According to PBEsol, cubic H3MgNi (Pm-3m) has a ρ of 3.93 g/cc, an E_hull (compound itself excluded from the hull) of 11 meV per atom and an electronic density of states at the Fermi level N(EF) of 0.13 per eV per atom. According to Boltzmann equation in r²SCAN, PtSnO4 (P2/m) (temperature: 300) has a BTE-calculated mean phonon thermal conductivity κph at room temperature using the r²SCAN functional of 35.66 W/m-K, a κ_lat along the lowest-conductivity axis (T = 300 K, r²SCAN) of 3.51 W/m-K, a κL,max/κL,min (r2SCAN, 300 K) of 21.7, a mean relative phonon linewidth at room temperature (r2SCAN) of 0.5 % and a r2SCAN BTE coherent share of κ_lat at room temperature of 1.00 %.